[DFT (PBEsol)] orthorhombic BaSrCa2Sn2 (space group Pmn2_1), sheared by +5.4% between the [001] and [100] axes: theoretical band gap = 0.3 eV